* TaN (tantalum(III) nitride) [P6̄2m, #189], ε-phase structure, in shear on (01-10) along [2-1-10], other stresses relaxed: r2SCAN meta-GGA distance between the Ta-N neighbours that the load stretches most (at 17.5% shear strain) 2.139 Å, distance between the Ta-N neighbours that the load stretches most (at 21% shear strain) 2.165 Å, distance between the Ta-N neighbours that the load stretches most (at 24.5% shear strain) 2.192 Å, distance between the Ta-N neighbours that the load stretches most (at 25.6% shear strain) 2.189 Å, distance between the Ta-N neighbours that the load stretches most (at 28% shear strain) 2.169 Å